Q: What does r2SCAN+rVV10//rev-vdW-DF2 give for the decomposition of surface-bound RhCl(PF₃)₂ to surface-bound Rh(PF₃)₂ and Cl on Rh(111) with 23.5 coadsorbed B atoms per nm² (1.57 nm² cell) (remark: the same calculation in rev-vdW-DF2 missed its lab check on clean surfaces' barriers; the layer has a lower arrangement that the search missed; the surface itself rearranges; the search may have missed a lower arrangement of the layer; no saddle, and the path may rise further; the slab's lower magnetic state isn't used)?
A: The barrier along the proposed path, relative to the gas-phase reactant is -4.12 eV.